Computed values

| Crystal | Theory | ΔE vs. initial structure [eV] |
|---|---|---|
| Si: silicon with 2 Pd and 1 H added, in charge state −1, structure 4ce40f | PBEsol | 0.03 |